DFT results

| Crystal | Symmetry | Case | Functional | Remark | Result |
|---|---|---|---|---|---|
| polar dissociation of an isolated Al(GeH3)Cl2 molecule to Al(GeH3)Cl⁺ and Cl⁻ by electron impact | - | - | B2GP-PLYP-D3(BJ)//ωB97X-D3(BJ) | not checked against measurements | minimum energy thermochemically required for the reaction at 0 K 8.16 eV |
| HfZrO4 (HZO) | Pc | H at an interstitial site neighboring F replacing O (H_i–F_O), polar orthorhombic phase, Hf and Zr in alternate (001) planes, charge +1, spin 1/2, on the O site with 1 Hf and 2 Zr at a mean 2.11 Å, about C1 symmetry, nucleus: Zr with 7 O at 2.07 to 2.21 Å, 3.34 Å from the atom with the most spin | r2SCAN on HSE06 geometries | this charge is never the stable one | site spin magnetisation (Voronoi-cell integration) 0.092 electrons |
| the reaction MoH2Cp2(g) + Si2H6(g) → MoSi2(s) + CpH(g) + 5/2 C2H2(g) + 7/2 H2(g) | - | - | optB88-vdW//rev-vdW-DF2 | this method missed its lab check, putting depositions too far uphill | electronic energy change of the reaction, ΔE 3.76 eV; reaction free energy at 200 °C with each gas at 1 bar 0.20 eV; reaction free energy at 300 °C with each gas at 1 bar -0.48 eV; reaction free energy at 400 °C with each gas at 1 bar -1.16 eV |
| amorphous In-Ga-Zn oxide (In:Ga:Zn = 3:1:1) | - | O atom (bonded to 4 In and 1 Zn; 3.00 Å from the defect) at an O vacancy (charge 0; the missing O was bonded to 2 In and 2 Zn; nearest metals In at 1.7 Å, Zn at 2.1 Å, In at 2.2 Å, Zn at 2.6 Å and Ga at 3.2 Å) | r²SCAN | such values missed their lab check; a learned potential made the glass; the sign means little, as η is near 1 | electric quadrupole coupling constant C_Q of the O-17 nucleus 2.13 MHz; asymmetry ηQ of the quadrupole coupling tensor 0.97 |